Simulation summary

When the band of the antisymmetric C-H stretch of CH3 bonded to Si (mixed with the antisymmetric C-H stretch of CH3 bonded to N; 5 modes per cell) at the reacting site after the step O-H* + SiMe2(NMe2)2 → O-SiMe2(NMe2)* + HNMe2 on hydroxylated monoclinic HfO2(-111), with 2.3 terminal OH and 2.3 bridging OH per nm² (1.3 nm² cell) is calculated with DFT (PBEsol) (remark: not checked against measurements; the product may have lower forms), the infrared intensity per cell for polarization perpendicular to the surface is 7.2 km/mol.

When the reaction InMe3 → InMe2* + Me* (dissociative adsorption) on bare α-Al2O3(0001) (1.37 nm² cell) is calculated with HSE06-D3(BJ)//r2SCAN+rVV10, the computed pre-reaction bandgap of the thin slab with surface states included is 6.16 eV, the position of the slab's highest filled level on the vacuum scale prior to the reaction step is -7.44 eV and the slab LUMO energy relative to vacuum before the reaction step is -1.28 eV.

We ran PBEsol (partly with r2SCAN force constants) + T-matrix and Boltzmann transport on Fe substituting for Ga (FeGa) in ZnInGaO₄ [R3m] (ordered model, neutral, 5 unpaired electrons, 1e20 defects/cm³) (remark: the same calculation in r2SCAN missed its lab check; leaves out scattering by the defect's spin or reorientation; the real, disordered material conducts heat much less well) and found that its average phonon-defect relaxation rate 1/τ at 0.5 THz, force-constant change only is 0.0010 ns⁻¹, its average phonon-defect relaxation rate 1/τ at 1 THz, force-constant change only is 0.014 ns⁻¹, its average phonon-defect relaxation rate 1/τ at 1.5 THz, force-constant change only is 0.066 ns⁻¹, its average phonon-defect relaxation rate 1/τ at 2 THz, force-constant change only is 0.25 ns⁻¹, its average phonon-defect relaxation rate 1/τ at 3 THz, force-constant change only is 2.1 ns⁻¹ and its average phonon-defect relaxation rate 1/τ at 4 THz, force-constant change only is 8.7 ns⁻¹.

We ran rev-vdW-DF2 on the band of the Si-H stretch of SiH bonded to three Si (5 modes per cell) at the reacting site before the step Si-H* + MoCl5 → Si-MoCl4* + HCl on H-terminated Si(100)-(2×1) (one H per dimer atom) (1.2 nm² cell) and found that its bond length averaged over the stretching bonds is 1.505 angstrom.